At the DFT (PBEsol) level, K2Na2PoTe (P4/nmm) (superlattice with a 2 + 2 repeat) shows a hole eff. mass (directional harmonic avg.) of 0.606 mₑ, a shear modulus (VRH average) of 9.27 GPa, a VRH Young's modulus of 23.54 GPa, an elastic stiffness c11 of 31.80 GPa, an elastic stiffness c12 of 6.05 GPa and an elastic stiffness c13 of 12.49 GPa.

At the MVS level, Ti4Ga2GeC (P-6m2) (superlattice with a 2 + 2 repeat) shows a computed bandgap energy of 0.0 eV.